Simulation summary

Compound  Space group  Case  Functional  Remark  Result
orthorhombic intermetallic Au4CuGa  Cmmm, No. 65  -  DFT (PBEsol)  without LO-TO splitting  maximum zone-center phonon frequency (no LO-TO splitting) 181 cm⁻¹
tetragonal hafnium tantalum vanadium germanide (HfTaV2Ge2)  P4mm, No. 99  substitutional Sc on the Hf site, 1 out of 4  DFT-LDA  doubtful: it includes the strain energy of another functional's geometry  substitution energy -0.1 eV
intermetallic PdCu8  -  slab model of the (100) surface, thickness ≈ 12 Å, indexed as {110} in the underlying cubic cell, Au substituted for the outermost Cu  HSE06 hybrid DFT  -  density of states N(E) averaged over approximately EF ± 0.2 eV 0.186 states/eV per atom
hexagonal intermetallic Hf3RhPd2Al3  P-62m, No. 189  -  DFT (PBEsol)  -  E_f -0.8 eV/atom
Ge4STe3  Cm  I substituting for Te (site 1 of 4), 1 in 12  WC  doubtful: it includes the strain energy of another functional's geometry  substitution energy 0.4 eV
orthorhombic In2Al2PSb3  Cmm2, No. 35  -  HSE12  -  calculated bandgap 1.1 eV
ScFeAl2  P4/mmm  neutral Al vacancy, 32-atom cell  PBEsol+DMFT  -  max. long-lived d moment (PM state) 0.810 μ_B; max. instantaneous d moment 1.847 μ_B
monoclinic ScSbS3  P21/m, No. 11  -  r2SCAN+D3(BJ)  -  G_VRH 19.77 GPa; isotropic Young's modulus in the Voigt–Reuss–Hill (VRH) scheme 50.26 GPa; Poisson's ratio (Voigt–Reuss–Hill average) 0.272
monoclinic Hf4ZrS4Se6  Cm, No. 8  atomically thin sheet, 2 monolayers  HSE06+D3(BJ)  -  ionization potential 6.3 eV
tetragonal barium copper tungsten oxide (Ba2CuWO6)  I4/mmm, No. 139  substitutional N on the O site (5-fold site), 1 out of 24  DFT (PBEsol)  doubtful: the moment doesn't fit the electron count, so bands are partly filled on this k-mesh  density of states N(E) averaged over approximately EF ± 0.4 eV 0.246 states/eV per atom; spin polarisation of the electronic states near the Fermi level -28.56 %; net magnetic moment of the simulation cell (spin only) 2.393 μ_B; highest spin moment of any atom 0.685 μ_B
orthorhombic intermetallic Mg2Sc3Ni2(110) slab  Cmmm, No. 65  t_film = 10.8 Å  vdW-DF-cx  doubtful  vacuum work function 2.9 eV
Cs2Se  -  (010) film, about 10 Å thick, with Rb for the outermost Cs  DFT-LDA  -  ionization potential 3.2 eV